Simulation summary

Li4Ni3SnO8 (C2/m) | r2SCAN+U | effective mass of electrons at an angle of 7° to the crystallographic a axis 1.9 m₀ | electron effective mass at 7° from the normal to the ab plane 4.1 m₀ | m_e* along b 5.9 m₀
olivine-type GaYCaO₄ (Pnma) | DFT-r2SCAN | m_e* along b 0.44 m₀ | electron effective mass along [100] 0.47 m₀ | electron effective mass along the c axis 0.48 m₀
silver iridium telluride AgIrTe₂ (R3̄m) | r2SCAN+rVV10 | electron eff. mass (ab plane) 0.27 m₀ | electron effective mass along the c axis 0.23 m₀
lead indium iodide PbIn₂I₈ (C2/m) | r2SCAN+rVV10 | electron effective mass along [100] 0.34 m₀ | m_e* along b 0.42 m₀ | conduction-band effective mass normal to the (001) plane 3.9 m₀